DFT results

| Compound | Space group | Functional | Mean electron mass [electron masses] |
|---|---|---|---|
| TiGeTe₄ | Cmc2₁ | r2SCAN+rVV10 | 0.63 |
| Cs₃K₂AgCl₆ | C2/m | r2SCAN+rVV10 | 0.45 |
| K₂SrNpCl₈ | P2/m | r2SCAN+rVV10 | 26.00 |
| CsRb₂ZnH₅ | I4/mcm | DFT (r2SCAN) | 0.70 |
| Cs3Tb2Br9 | R-3c | r2SCAN+rVV10 | 3.70 |
| K₃Sc₂TiTe₆ | C2/m | r2SCAN+rVV10 | 2.70 |
| Rb₂HgNpBr₆ | R3̄ | r2SCAN+rVV10 | 18.00 |
| ZnBeSe₂ | Pmc2₁ | DFT (r2SCAN) | 0.26 |
| K₃Pm₂SmTe₆ | C2/m | r2SCAN+rVV10 | 0.48 |
| K₄Sm₃NpS₈ | R3̄m | r2SCAN+rVV10 | 0.56 |
| BaAgPuTe₃ | Cmcm | r2SCAN+rVV10 | 7.30 |
| Ba₂AsBr | R3̄m | r2SCAN+rVV10 | 0.45 |
| C7H14ClN10O6Sm | P-1 | r2SCAN+rVV10 | 16.00 |
| Ba₂Cu₃VS₆ | C2/c | DFT (r2SCAN) | 4.50 |
| NaP₅ | Pnma | DFT (r2SCAN) | 0.62 |
| CdIn₂TiO₆ | R3 | DFT (r2SCAN) | 0.37 |
| Ba₂SeS | I4₁/amd | r2SCAN+rVV10 | 0.43 |
| HgAu₂F₈ | P4/mcc | DFT (r2SCAN) | 1.40 |
| FrK2Cu3As2 | R-3m | r2SCAN+rVV10 | 0.35 |
| KAgAuBr6 | P1 | r2SCAN+rVV10 | 6.40 |
| Sn₅F₁₂ | P2₁/c | DFT (r2SCAN) | 1.60 |
| NpOBr₄ | I4/m | r2SCAN+rVV10 | 3.70 |
| RaMnO3 | P63/mmc | r2SCAN+U | 1.90 |
| rubidium phosphide | P6₃/mmc | r2SCAN+rVV10 | 0.18 |